Computed values

The reaction N-TiCl3* + H → N-TiCl2* + HCl (ligand's removal by a hydrogen atom; following N-H* + TiCl4 → N-TiCl3* + HCl; the grafted Ti is bonded to one N and two NH of the surface) on TiN(111), with a full layer of NH in the places of the next N (0.93 nm² cell) was studied in r²SCAN+rVV10, where its zero-point vibrational energy (ZPVE) correction to the barrier height, measured from the adsorbed state equals 0.00 eV, its ZPE contribution to the saddle-point energy relative to the separated reactants equals 0.04 eV, its ΔZPE_ads before reaction equals 0.05 eV and its zero-point energy correction to the reaction energy from the separated reactants to the separated products equals 0.17 eV.
The etch step CF3(g) → CF3 (on the site's neighbour Si), with none of the surface's bonds parted (the first reaction of CF3• near the Si-Si back bond of (*Si)2(*SiF)SiF) on Si(100)-(2×1):F with one F per dimer atom (1.18 nm² cell) was studied in r²SCAN+rVV10, where its ZPE correction to E$_{a}$ (adsorbed state → TS) equals -0.01 eV, its vibrational zero-point correction to the saddle-point energy relative to the infinitely separated reactants equals 0.01 eV, its ZPE correction to E$_{ads}$ (before reaction) equals 0.02 eV and its zero-point energy correction to the reaction energy relative to the separated reactants equals 0.03 eV.